{"compound": "La-Ga compound La₄Ga₃", "space_group": "R3̄m", "method": "r²SCAN", "g(EF) [per eV per atom]": 1.13}
{"compound": "lanthanum gold carbide (La₄AuC)", "space_group": "C2/c", "method": "r²SCAN", "g(EF) [per eV per atom]": 1.03}
{"compound": "Pt-Au-Be compound Pt₃AuBe₂", "space_group": "P4/mmm", "method": "r²SCAN", "g(EF) [per eV per atom]": 0.25}
{"compound": "Fe-Ni-Rh compound FeNi₇Rh₂", "space_group": "P1̄", "method": "r²SCAN", "g(EF) [per eV per atom]": 0.88}